PET-OMAD-S (machine-learned potential) run on Pb2SeTe (P4/mmm) finished: total energy with respect to the Imma-ordered phase = 12.97 meV per atom
MACE-MPA-0+D3(BJ) (machine-learned potential) run on Rb2Cs2TeSe (C2/c), Imm2 configuration finished: total energy with respect to the Imma-ordered phase = 0.003 meV per atom